Na$_{2}$ZrF$_{6}$ [P$\bar{6}$2m] by r2SCAN+D3(BJ)-ATM (remark: doubtful) -> reciprocal of the direction-averaged inverse hole effective mass 4.988 m_0
Cs$_{2}$KTl$_{3}$I$_{6}$ [Cm] by r2SCAN -> reciprocal of the direction-averaged inverse hole effective mass 2.043 m_0, maximum zone-centre phonon frequency ω$_{max}$ of the modelled cell 95.28 cm-1, energy of mixing ΔE$_{mix}$ (reference states: KTlI$_{2}$ and CsTlI$_{2}$, both in space group R3m) 3.744 meV/atom
Cd$_{2}$MgSeTe$_{2}$ [Cm] by r2SCAN -> reciprocal of the direction-averaged inverse hole effective mass 0.322 m_0
Cd$_{5}$BeS$_{4}$Se$_{2}$ [Pmm2] by LDA -> reciprocal of the direction-averaged inverse hole effective mass 0.274 m_0
AlAsO4 [Fd-3m] by AM05 -> reciprocal of the direction-averaged inverse hole effective mass 1.541 m_0
Li$_{2}$TiF$_{6}$ [P$\bar{3}$1m] by optB86b-vdW -> reciprocal of the direction-averaged inverse hole effective mass 2.176 m_0
ordered In$_{0.5}$AlGa$_{0.5}$O$_{3}$ [Cm] by r2SCAN -> reciprocal of the direction-averaged inverse hole effective mass 2.766 m_0, maximum zone-centre phonon frequency ω$_{max}$ of the modelled cell 772.3 cm-1, energy of mixing ΔE$_{mix}$ (reference states: InAl$_{3}$O$_{6}$ and InGa$_{3}$O$_{6}$, both in space group Cm) 8.313 meV/atom
Y$_{3}$AlSb$_{4}$ [R3m] by WC -> reciprocal of the direction-averaged inverse hole effective mass 1.171 m_0
ordered Si$_{0.75}$Ge$_{0.25}$S$_{2}$ [I$\bar{4}$2m] by r2SCAN+D3(BJ) -> reciprocal of the direction-averaged inverse hole effective mass 0.919 m_0, maximum zone-centre phonon frequency ω$_{max}$ of the modelled cell 638.4 cm-1, energy of mixing ΔE$_{mix}$ (reference states: GeS$_{2}$ and SiS$_{2}$, both in space group P42/nmc) -0.468 meV/atom
BaMgC$_{4}$ [Cmmm] by LDA (remark: doubtful) -> reciprocal of the direction-averaged inverse hole effective mass 1.311 m_0
ZnIn$_{2}$SnP$_{4}$ [I$\bar{4}$2m] by r2SCAN -> reciprocal of the direction-averaged inverse hole effective mass 0.184 m_0
Mg$_{4}$Bi$_{2}$AsPO$_{12}$ [Amm2] by LDA (remark: doubtful) -> reciprocal of the direction-averaged inverse hole effective mass 2.214 m_0
ordered SiTe$_{0.5}$S$_{1.5}$ [C2] by LDA -> reciprocal of the direction-averaged inverse hole effective mass 1.591 m_0
Sr2SH2 [I4/mmm] by LDA (remark: doubtful) -> reciprocal of the direction-averaged inverse hole effective mass 1.353 m_0
Na$_{6}$OTe$_{2}$ [P$\bar{3}$m1] by TASK -> reciprocal of the direction-averaged inverse hole effective mass 1.011 m_0
ordered RbMgAs$_{0.5}$Sb$_{0.5}$ [P4mm] by PBEsol -> reciprocal of the direction-averaged inverse hole effective mass 0.511 m_0, shear modulus (VRH average) 15.59 GPa, isotropic Young's modulus in the Voigt–Reuss–Hill (VRH) scheme 38.39 GPa, elastic constant C$_{11}$ 57.49 GPa, elastic constant C$_{12}$ 8.01 GPa
Hf3SSe5 [R3] by r2SCAN+D3(BJ) -> reciprocal of the direction-averaged inverse hole effective mass 0.347 m_0
Sn$_{3}$NO$_{4}$F$_{3}$ [R3] by WC -> reciprocal of the direction-averaged inverse hole effective mass 4.393 m_0
K$_{2}$AgOI [P4/mmm] by PBEsol (remark: doubtful) -> reciprocal of the direction-averaged inverse hole effective mass 1.503 m_0
ordered Ca$_{0.2}$Ba$_{0.8}$Se$_{0.6}$S$_{0.4}$ [Cm] by PBEsol -> reciprocal of the direction-averaged inverse hole effective mass 0.491 m_0
MgZn₂STeSe [C2] by MGGAC -> reciprocal of the direction-averaged inverse hole effective mass 0.511 m_0
SbGaSO$_{6}$ [P312] by mTASK -> reciprocal of the direction-averaged inverse hole effective mass 0.447 m_0
Ag7TaO6 [R3] by r2SCAN+D3(BJ) -> reciprocal of the direction-averaged inverse hole effective mass 1.667 m_0
ZnAlInO$_{4}$ [Imma] by PBEsol (remark: doubtful) -> reciprocal of the direction-averaged inverse hole effective mass 1.338 m_0
LiIBr₂ [R3̄m, No. 166] by r2SCAN -> reciprocal of the direction-averaged inverse hole effective mass 1.061 m_0
ordered Mg$_{0.5}$Hg$_{0.5}$Te [P3m1] by PBEsol (remark: doubtful: the gap is so narrow that the bands may be inverted) -> reciprocal of the direction-averaged inverse hole effective mass 0.114 m_0
Rb$_{2}$CuAgZn$_{2}$Se$_{4}$ [C2/m] by PBEsol (remark: doubtful) -> reciprocal of the direction-averaged inverse hole effective mass 0.881 m_0
Y$_{3}$TaSe$_{7}$ [Cmcm] by r2SCAN (remark: doubtful) -> reciprocal of the direction-averaged inverse hole effective mass 0.710 m_0
ordered Zn$_{0.5}$Hg$_{0.5}$PbS$_{2}$ [P$\bar{4}$2m] by PBEsol -> reciprocal of the direction-averaged inverse hole effective mass 0.635 m_0
LaGe$_{2}$NbO$_{8}$ [I$\bar{4}$m2] by r2SCAN (remark: doubtful) -> reciprocal of the direction-averaged inverse hole effective mass 0.859 m_0
Sr$_{2}$AuP [Fm$\bar{3}$m] by r2SCAN -> reciprocal of the direction-averaged inverse hole effective mass 0.187 m_0
Ba$_{2}$SrTiSn$_{2}$O$_{9}$ [P$\bar{3}$m1] by AM05 -> reciprocal of the direction-averaged inverse hole effective mass 1.067 m_0